crystal  symmetry  system  method  remark  enthalpy relative to the Fm-3m phase [meV per atom]
Pb2ZrSnO6  R3m  at 7.5 GPa  revPBE  doubtful: it includes the strain energy of another functional's geometry  -9.32